trigonal Ga<sub>3</sub>Sr<sub>3</sub>Si<sub>2</sub>AsO<sub>14</sub> (space group P321, #150)
functional: PBEsol
maximum longitudinal piezoelectric stress coefficient: 0.46 C m⁻²
d<sub>33</sub>,max: 5.7 pC/N
piezoelectric voltage coefficient g<sub>33</sub> along the direction of its maximum: 54.0 mV m/N
maximum shear-mode piezoelectric charge coefficient: 11.6 pC/N
hydrostatic piezoelectric coefficient d<sub>h</sub>: 0.0 pC/N
maximum electromechanical coupling coefficient k_t²: 1.3 %